[rev-vdW-DF2] clean aluminum (111) surface, ordered monolayer of the phosphonic acid C18H39O3P (R-PO(OH)2 → RPO3* + H2, R = octadecyl), areal density 3.63 nm⁻², 1-molecule supercell (remark: this kind of calculation missed its lab check): SAM thickness (uncoated surface's top atom to molecules' top atom, H atoms excluded) = 18.3 Å
[r2SCAN ΔSCF on r2SCAN+rVV10 geometries] hydroxylated α-Al2O3(0001), with 15.3 bridging OH per nm², surface O atom (bonded to 2 Al, and to Sb of the adsorbate; accepting an H bond from O; level with the adsorbate-free surface's top heavy atom) beside the adsorbed product of the step O-H* + SbCl3 → O-SbCl2* + HCl, coverage 0.73 per nm² (remark: its lab check passed, but had no case like this; the product may have lower forms; less sure, as electrons probably drifted into a level that the hole pulls down): O 1s core-level binding energy (CLBE, from the surface's pre-adsorption vacuum level, aligned to one measured peak) = 534.54 eV, O 1s chemical shift referenced to the substrate's own O 1s line = 0.30 eV, ΔBE_final(O 1s) vs. substrate peak = -0.23 eV
[rev-vdW-DF2] clean tungsten (110) surface, ordered monolayer of the carboxylic acid C7H5F9O2 (R-COOH → RCOO* + ½ H2, R = 1H,1H,2H,2H-perfluorohexyl) (remark: this kind of calculation missed its lab check; at one density or more, a carboxylate has bent over, and binds through its carbon too): grafting density σ with minimum energy per molecule (σ = 2.36, 2.83 or 3.54) = 2.36 molecules/nm²
[r2SCAN+rVV10] shorted FeCAP made of (001)-oriented Pca21 Hf0.5Zr0.5O2 and Pd(110) electrodes, 8 cation planes thick, ordered alloy, fcc Pd strained to fit the film, abrupt single-domain model, polarization counted from cubic fluorite, polarized from bottom to top, with one O moved from the film's outermost layer into the electrode at the bottom interface, one per 79 Å², neutral cell, planes counted from the interface that the polarization points away from (remark: not checked against measurements; an electrode reconstructed; the defect may be spread over several sites): cation–anion polar displacement along the film normal in cation plane 2 = 0.37 Å, cation–anion polar displacement along the film normal in cation plane 3 = 0.34 Å, cation–anion polar displacement along the film normal in cation plane 4 = 0.34 Å, cation–anion polar displacement along the film normal in cation plane 5 = 0.35 Å, cation–anion polar displacement along the film normal in cation plane 6 = 0.35 Å, cation–anion polar displacement along the film normal in cation plane 7 = 0.38 Å
[PBEsol (partly with r2SCAN force constants) + T-matrix and Boltzmann transport] indium gallium zinc oxide (ZnInGaO4) (space group R3m, #160), Ta at the Ga position, ordered approximant, net defect charge +2 e, 1×10²⁶ defects/m³, e-ph scattering omitted (remark: the same calculation in r2SCAN missed its lab check on dopants that give free carriers; the real, disordered material conducts heat much less well): average phonon-defect scattering rate at 4 THz due to the mass difference only = 37 ns⁻¹
[r2SCAN+rVV10//rev-vdW-DF2] reaction H2* + Cl* → HCl* + H* on Sc/Si-terminated ScSi(010) (axes c < a < b) (remark: the same calculation in rev-vdW-DF2 missed its lab check; freeing the products takes more than this barrier; probably too high; no saddle, and the path may rise further; a reactant or product has no intact minimum): maximum energy along the proposed reaction path, relative to the separately adsorbed reactants = 2.05 eV
[rev-vdW-DF2] the reaction Pt(CH2CHCH2)2* → Pt(CH2CHCH2)* + CH2CHCH2* on Si-terminated PtSi(011) (axes b < a < c) precovered with 3.8 CH2CHCH2 per nm², 1.58 nm² cell (remark: this method missed its lab check on clean surfaces' barriers; the layer rearranges into a higher form than its reference, and a lower one may exist; any barrier to entering the layer is left out; no saddle, and the path may rise further): highest energy on the proposed pathway, relative to the vapor-phase reactant = -1.92 eV
[r2SCAN + transition-state theory with a kT/h prefactor] an O vacancy near the interface of SiO2 on 4H-SiC(11-20), 5.0 Å into the amorphous SiO2 from interface 1, total charge 0, reaction: Si-Si + H2 → Si-H + H-Si (remark: one path at one site in one model; not checked against measurements): log10 kf (kf in s⁻¹, ZPE-corrected) at 125 °C = -11.4, log10 kf (kf in s⁻¹, ZPE-corrected) at 400 °C = -1.3, common logarithm of the zero-point-corrected back-reaction rate in s⁻¹ at 125 °C = -23.4, common logarithm of the zero-point-corrected back-reaction rate in s⁻¹ at 400 °C = -8.3
[HSE06] Sn_Ga near the interface of an a-SiO2 layer on a-InGaZnO4 (model #2), layer: amorphous InGaZnO4, distance from interface 1: 3.5 Å, bonded atoms: 4 O (remark: one site in one model; shallow levels aren't counted): only stable charge state within the gap of amorphous InGaZnO4 = 1 e
[a mean-field microkinetic model on r2SCAN+rVV10//rev-vdW-DF2 (worse than guessing on published processes)] thermal TiI4–SiH3N(CH3)2 ALD cycle for TiSi2 on the Si/Ti-terminated (131) face of C54-TiSi2 (a < b < c), doses: 10 Pa for 2 s then 100 Pa for 10 s, with 5 s purges (remark: this model missed its lab check; saturation is unsure, as dense layers rebuild the surface; no growth of TiSi2, with solid SiC favoured; that may be false, as this functional puts deposition too far uphill): net Si gain per ALD cycle at a substrate temperature of 100 °C = 0.00 atoms/nm², net Ti gain per ALD cycle at a substrate temperature of 100 °C = 0.00 atoms/nm²
[r2SCAN] zinc blende gallium phosphide, pair made of Mg at the Ga position and a vacant Ga site, lowest-energy configuration for each charge state (remark: the pair may not be bound; not checked against measurements): (4−/3−) defect level above the top of the valence band = 1.47 eV, pressure coefficient of the (-3/-4) transition level relative to the valence band maximum = 17 meV/GPa, d[EC − ε(-3/-4)]/dP = -36 meV/GPa
[ωB97M-V//r2SCAN+rVV10 with a CCSD(T) cluster correction] α-cristobalite SiO2(101) with 4.9 Q3 silanols (single Si-OH) per nm², reaction O-VOCl2* + H → O-VOCl* + HCl (ligand's removal by a hydrogen atom; following O-H* + VOCl3 → O-VOCl2* + HCl; the grafted V is bonded to one O of the surface), 1.63 nm² surface cell (remark: not checked against measurements): activation barrier relative to the adsorbed state = 0.12 eV, reverse activation energy from the adsorbed products = 2.42 eV, overall energy barrier including desorption (largest rise from any state to a later one) = 0.37 eV
[RPBE on rescaled r2SCAN geometries] cobalt monosilicide (CoSi) (space group P213, #198), freestanding (100) thin film (t = 1.1 nm), 20-atomic-layer slab, both sides Co/Si-terminated and cleaved 0.87 Å above the next Co/Si plane, top side covered by an ordered Cl overlayer (5.2 atoms nm⁻²), at 300 K, current parallel to the more conductive in-plane <100> axis (remark: not checked against measurements; functionals differ widely on its moments): width-normalized ballistic conductance = 3.69 G₀/nm, conductance per unit cross-section in the ballistic limit = 0.257 ×10¹⁵ S/m², ballistic G/A as a fraction of the bulk value = 3.41, ratio of electrical conductivity to that of the bulk for a common constant relaxation time = 2.67, relative contribution of the majority spin channel to the total ballistic conductance = 50 %, ballistic conductance ratio G/G_clean (same crystallographic direction) = 0.884
[rev-vdW-DF2//r2SCAN+rVV10] amorphous HfO2 with 6.7 OH groups per square nanometer, reaction O-H* + TaCl5 → O-TaCl4* + HCl (first ligand exchange), 1.19 nm² surface cell (remark: not checked against measurements; one patch of a glass that a learned potential made): energy of reaction between isolated reactants and isolated products = -1.75 eV, ΔE_rxn from the separated reactants to the separated products, at the most favourable site found = -1.85 eV, reaction energy from separated reactants to adsorbed products, before desorption = -2.25 eV, ΔE_des of the gaseous product = 0.50 eV
[r2SCAN] zircon-type hafnium silicate, La at the Hf position, net magnetization 2 μB (q = +1), 1 μB (q = 0) (remark: less sure for a partly filled level; one charge would lose its carrier to a band; depends on the cell's size; such energies were too low in their lab check): vertical emission energy for radiative electron capture at charge state +1 = 5.78 eV, vertical excitation energy from the VBM to the defect level, initial charge state +1 = 0.22 eV
[r2SCAN+rVV10 on r2SCAN geometries] tungsten interstitial in amorphous Zr2Al2O7, net charge +6, Fermi energy at midgap, cell average over ground-state sites (remark: not checked against measurements; a learned potential made the glass): E_sol (ref. bulk W) = 1.96 eV, E_sol (ref. free W atom) = -6.40 eV